First-principles data

According to r²SCAN+rVV10, TlCuMn$_{2}$Te$_{3}$ (Amm2) has a spin polarisation of the current along its most favourable direction of 0.0 %, a maximum altermagnetic spin splitting of 0.00 eV, an average AM spin splitting of 0.000 eV and an energy by which the lowest altermagnetic ordering is favored over its best non-AM competitor of -21.4 meV per magnetic atom. According to DFT (r2SCAN), Li$_{2}$FeCl$_{4}$ (Cmmm) has a ΔH$_{f}$ of -1.66 eV atom⁻¹. At the DFT (r2SCAN) level, Li$_{6}$BN$_{3}$ (R-3m) shows a total magnetic moment per atom of 0.00 μB per atom. According to DFT (PBE), RbICl (P-1) has a density of 2.11 g cm⁻³ and a cohesive energy (E$_{coh}$) of 2.46 eV atom⁻¹.